1. CoSi$_{2}$, open [11$\bar{2}$] step on the (111) surface, fluorite structure, unreconstructed, single-layer step: r2SCAN+rVV10 on rescaled PBEsol geometries (remark: this method missed its lab check) ratio of step energies (this one's per length to that of the B step (close-packed, with a triangular microfacet)) 1.17, step formation energy per length (extrapolated to an isolated step from terraces 5.6 to 13.1 Å wide) 205.5 meV/Å